Calculated properties

Formula	Symmetry	System	Method	Work function Φ [eV]
Hf2Te3Se	-	nanosheet	GGA-PBE	4.77
rhombohedral In3Te4	R-3m	nanosheet, 2 layers	PBE+D3(BJ)	4.96
PdNiGeSi	-	(100) film, about 8 Å thick (on the ordered crystal's own axes)	GGA-PBE	4.58
orthorhombic TiNbO4	Cmmm	(100) surface plane, 6.6 Å film	r²SCAN	4.62
monoclinic Ni2Cu3Al5	Cm	(010) surface plane, 6.0 Å film	r²SCAN	4.77
rhombohedral Au2InSnBi2	R3m	(11-20) surface plane, 9.4 Å film	r²SCAN	4.31
Heusler ScCu2In	-	(110) surface plane, 6.8 Å film	GGA-PBE	4.12
trigonal Pd5Ni	P-3m1	(10-10) surface plane, 4.8 Å film	GGA-PBE	5.08